Simulation summary

[r2SCAN] amorphous InGaZnO₄, Zn atom (bonded to 4 O; 3.97 Å from the defect) at an O vacancy holding one H (charge +1; as H on metal; the missing O was bonded to 1 In, 1 Ga and 2 Zn; nearest metals Ga at 2.0 Å, Zn at 2.2 Å, Zn at 2.4 Å, In at 3.0 Å and Ga at 3.1 Å) (remark: such values missed their lab check; a learned potential made the glass; the sign means little, as η is near 1): electric quadrupole interaction constant C_Q(⁶⁷Zn) = 18.3 MHz, quadrupolar asymmetry = 0.91